FeGeTa (P-62m, hexagonal) / DFT (PBEsol) / DOS near EF (about ±0.2 eV) 0.784 states/eV per atom / shear modulus (VRH average) 106.5 GPa / Hill-averaged Young's modulus 277.9 GPa / C11 365.6 GPa / C12 160.6 GPa / C13 183.8 GPa
ordered Ba0.75Ca0.25, (110)-oriented film, ~14 Å thick / DFT (r2SCAN) / DOS near EF (about ±0.2 eV) 1.592 states/eV per atom
AsGaInSb (110) (P4mm, tetragonal), slab thickness = 10.8 Å / hybrid DFT (HSE06) / DOS near EF (about ±0.2 eV) 0.195 states/eV per atom
SSc2 (10-10) (P63/mmc, hexagonal), slab thickness = 8.9 Å / DFT (r2SCAN) / DOS near EF (about ±0.2 eV) 1.084 states/eV per atom
4H(a)-Se2Ta, 2D slab, 4 ML / r2SCAN+rVV10 / DOS near EF (about ±0.2 eV) 0.770 states/eV per atom
Y5RhPd4 (P4/mmm), (110) surface, 9.8 Å film / DFT (r2SCAN) / DOS near EF (about ±0.2 eV) 0.592 states/eV per atom
SiW (100) (P4/nmm, tetragonal), slab thickness = 11.0 Å / mBEEF / DOS near EF (about ±0.2 eV) 0.465 states/eV per atom
B2Mg, (10-11)-oriented film, around 11 angstroms thick, outermost magnesium swapped out for aluminum / MS1 / DOS near EF (about ±0.2 eV) 0.222 states/eV per atom